Calculated properties

hexagonal La2O3 (space group P-3m1), Sc on La's site, charge +1, spin 1/2, about Cs symmetry, nucleus: La with 7 O at 2.33 to 2.77 Å, 2.77 Å from the atom with the most spin, mean of 2 alike by DD-PBE0 on HSE06 geometries (remark: the isotropic part lacks core polarization) => isotropic ¹³⁹La hyperfine coupling a -14.8 MHz, axial ¹³⁹La hyperfine coupling b (A∥ = a + 2b) -0.80 MHz